Q: What does PBEsol give for a neutral cobalt-on-tin antisite in SnCoFe₂N in P4/mmm (30-atom cell, from the pure elements)?
A: The formation enthalpy is 0.17 eV.

Q: What does LDA give for As substituting for S (site 5 of 8) in Mg3Zn5S8 in P3m1 (1 in 24) (remark: doubtful: it includes the strain energy of another functional's geometry)?
A: The substitution energy is 3.77 eV.

Q: What does r²SCAN+D4+SOC give for Cu substituting for Hg (next to 2 Se and 2 Te) in MgHg3Se2Te2 in Pmm2 (1 in 12) (remark: doubtful: it includes the strain energy of another functional's geometry)?
A: The substitution energy is 0.47 eV.

Q: What does r2SCAN give for a neutral calcium-on-scandium antisite in AlPt₂ScCa in I-4m2 (45-atom cell, from the pure elements)?
A: The formation enthalpy is 1.36 eV.

Task: estimate the r²SCAN+SOC result for the Bi₂RhMg₆ (10-10) surface in P-62m (21.1 Å film) (remark: doubtful: it includes the strain energy of another functional's geometry).
Answer: surface energy σ 0.44 J m⁻²

Q: What does TM give for a (10-10) slab of Pt₂Fe (about 15 Å thick, with Os for the outermost Fe)?
A: The DOS within ~0.2 eV of EF is 0.864 states/eV per atom, the spin polarization near EF is -9.83 % and the highest spin moment of any atom is 3.164 Bohr magnetons.

Q: What does PBEsol give for K2PtI2Br2 in Cmmm (remark: doubtful)?
A: The hole conductivity effective mass (directional harmonic mean) is 1.683 m0.

Task: estimate the HSE06 result for the cesium tetrafluoroarsenite (1 0 0) surface in C2 (19.0 Å film).
Answer: theoretical min. direct gap 6.320 eV